Computed values

Compound	Case	Method	Remark	min(apc, bpc, cpc) [Å]	Length of the middle pseudocubic axis [Å]	Maximum pseudocubic lattice parameter [Å]
Gd-doped tetragonal (P42/nmc) HfO2 with Gd on 6.25% of cation sites and compensating vacancies on 1.56% of O sites	in-plane lattice fixed to the polar phase's (111) plane at +2% biaxial strain, most stable orientation of this phase, one Hf30Gd2O63 special quasirandom structure	r2SCAN+rVV10	not checked against measurements; the tetragonal cell is distorted, and is tetragonal only on average	5.097	5.108	5.208